Simulation summary

reaction ScI3* + Si* → ScI2* + SiI* on Sc/Si-terminated ScSi(010) (axes c < a < b) by optB88-vdW//rev-vdW-DF2 (remark: the same calculation in rev-vdW-DF2 missed its lab check; no saddle, and the path may rise further) → energy of the proposed path's top above the separately adsorbed reactants 1.73 eV
reaction dmap* + HCOOH* → Hdmap* + HCOO* on Ni(111), Hdmap: 1-dimethylamino-2-propanol, dmap: 1-dimethylamino-2-propoxide by rev-vdW-DF2 (remark: this method missed its lab check; no saddle was found on the path) → energy of the proposed path's top above the separately adsorbed reactants 0.42 eV
reaction ZrCl* + H* → Zr* + HCl* on Al-terminated D023-ZrAl3(110) by r2SCAN+rVV10//rev-vdW-DF2 (remark: the same calculation in rev-vdW-DF2 missed its lab check; a lower minimum lies just before the saddle; no saddle was found on the path; the top lies below the separated reactants or products) → energy of the proposed path's top above the separately adsorbed reactants 2.73 eV
reaction HCl* + O* → OH* + Cl* on Mo/N-terminated β-Mo2N(001) by optB88-vdW//rev-vdW-DF2 (remark: the same calculation in rev-vdW-DF2 missed its lab check; no saddle, as the path falls straight to the products) → energy of the proposed path's top above the separately adsorbed reactants 0.04 eV
reaction Ni(tmeda)Cl* + AlH(CH3)2Cl* → NiH(tmeda)Cl* + Al(CH3)2Cl* on Al-terminated NiAl(100), tmeda: tetramethylethylenediamine by rev-vdW-DF2 (remark: this method missed its lab check; a bond is so stretched that an adsorbate may be little more than its pieces; the barrier may be far too high, as the path may not begin at the reactant's lowest pose; no saddle, as the path falls straight to the products) → energy of the proposed path's top above the separately adsorbed reactants 0.44 eV